Simulation summary

We ran HSE06 on r2SCAN geometries on an O atom (bonded to 1 In, 2 Ga and 1 Zn; 2.61 Å from the defect) at an O vacancy holding one H (charge -1; as H on metal; the missing O was bonded to 3 In and 1 Zn; nearest metals Zn at 1.7 Å, In at 2.0 Å, In at 2.3 Å, In at 2.3 Å and Zn at 3.0 Å) in amorphous InGaZnO4 (remark: such values missed their lab check; a learned potential made the glass; it may ionize in a larger cell; metals trap two of the electrons, and in HSE06 such forms are almost never as stable as charge +1) and found that its oxygen-17 quadrupolar coupling C_Q is 0.99 MHz.
We ran optB88-vdW//r2SCAN+rVV10 on a full inhibitor layer of HCOOH (bound by HCOOH + OH* → CHO2* + H2O) on amorphous SiO2 with 4.1 OH per nm² (1.45 nm² cell, 4.1 molecules per nm²) (remark: r2SCAN+rVV10 missed its lab check on layers' densities and losses; one patch of a glass that a learned potential made; the full layer is unfavourable at 200 °C and 100 Pa; the slab has a lower form) and found that its total reaction energy of the layer divided by its number of molecules is 0.22 eV and its reaction energy for refilling the vacancy left by the most weakly bound molecule is 0.34 eV.